First-principles data

According to a learned potential, which relaxed it where DFT didn't, LiMoBeB3 (P3m1, No. 156) has a MLIP-relaxed volume of 9.44 Å³ per atom, an E_form (relaxed and evaluated with an ML potential) of -0.102 eV atom⁻¹ and a MLIP E_hull (MLIP-relaxed structure) of 200 meV per atom.

At the a learned potential, which relaxed it where DFT didn't level, Li4Y3Pd4Sb4 (P-43m, No. 215) shows a MLIP-relaxed volume of 19.00 Å³ per atom, an E_form (relaxed and evaluated with an ML potential) of -0.973 eV atom⁻¹ and a MLIP E_hull (MLIP-relaxed structure) of 54 meV per atom.

At the a learned potential, which relaxed it where DFT didn't level, KCoClF3 (Pc, No. 7) shows a MLIP-relaxed volume of 16.65 Å³ per atom, an E_form (relaxed and evaluated with an ML potential) of -2.155 eV atom⁻¹ and a MLIP E_hull (MLIP-relaxed structure) of 110 meV per atom.

According to a learned potential, which relaxed it where DFT didn't, LiTi3Rh2Ga3 (P-62m) has a MLIP-relaxed volume of 14.71 Å³ per atom, an E_form (relaxed and evaluated with an ML potential) of -0.581 eV atom⁻¹ and a MLIP E_hull (MLIP-relaxed structure) of 61 meV per atom.